Simulation summary

formula; space group; case; functional; remark; result
tetragonal Ir2ZnB2(103); #139; -; the study of adsorption in HSE06+D4 (starting from r²SCAN's structures); -; "H adsorption energy (HSE06+D4) -0.60 eV; S adsorption energy (HSE06+D4) -1.83 eV; ΔE_H* − ΔE_S* at the HSE06-D4 level 1.23 eV"
orthorhombic La2Pd4Cu3(010); #64; sites: 1; RPA, on RPBE's structures; -; RPA adsorption energy of CO -0.78 eV
orthorhombic BaPdAl4; #51; -; r²SCAN; -; "degree of current spin polarization (negative when minority-spin dominated) 0.00 %; minimum plasma frequency over all directions 2.92 eV; plasma frequency maximized over polarization directions 3.69 eV; ρ0λ 27.1 10⁻¹⁶ Ω m²; resistivity–mean free path product along the most favorable axis 21.0 10⁻¹⁶ Ω m²; resistivity–mean free path product along the least favorable axis 34.0 10⁻¹⁶ Ω m²"
orthorhombic Cr3Pd13(111); #38; -; r²SCAN; on the CrPd3 side of (111), with the saddle 0.77 eV below the gas; energy barrier for dissociating gaseous H2S on the surface (r²SCAN) 0.00 eV
Cu2GeSeS2; Imm2; neutral Cu vacancy; r²SCAN; -; change in net spin moment caused by a single vacancy 0.00 μ_B
monoclinic Ag3Ni3TeO8; #12; -; r²SCAN; -; "density 6.48 g/cm^3; decomposition energy ΔEd (compound minus competing phases) 25 meV/atom; crystal binding energy relative to isolated atoms 4.03 eV atom⁻¹; density of states at the Fermi energy 0.21 per eV per atom"
orthorhombic Sc5Si6(111); #65; -; r²SCAN; -; vacuum work function 4.1 eV
tetragonal Nb6RuZn(112); #123; -; r²SCAN; -; surface formation energy 2.1 J m⁻²
HfXe15N16H16O48F32; Cm; -; r²SCAN+D4; -; "density 3.34 g/cm^3; decomposition energy ΔEd (compound minus competing phases) 154 meV/atom"
hexagonal Hf4TlC3; #194; -; r²SCAN; -; "shear modulus 125 GPa; modulus of elasticity 303 GPa"
tetragonal Ti2BeSi2; #127; -; r²SCAN; -; "density 3.87 g/cm^3; decomposition energy ΔEd (compound minus competing phases) 194 meV/atom; crystal binding energy relative to isolated atoms 4.98 eV atom⁻¹; density of states at the Fermi energy 0.73 per eV per atom"
orthorhombic Tb3InS(201); #62; -; r²SCAN; on the In side of (201), with the saddle 0.55 eV below the gas; energy barrier for dissociating gaseous NH3 on the surface (r²SCAN) 0.00 eV
hexagonal Sc5Te3(11-20); #193; -; r²SCAN+rVV10; -; vacuum work function 3.8 eV
cubic dysprosium monosulfide (DyS); #225; -; r²SCAN; -; cell volume per atom 21 Å3/atom
monoclinic Tb2Sc3Si4; #14; -; r²SCAN; -; "shear modulus 62 GPa; modulus of elasticity 152 GPa"
Y3TaN4; Cmmm; -; PBEsol; -; compression modulus 213 GPa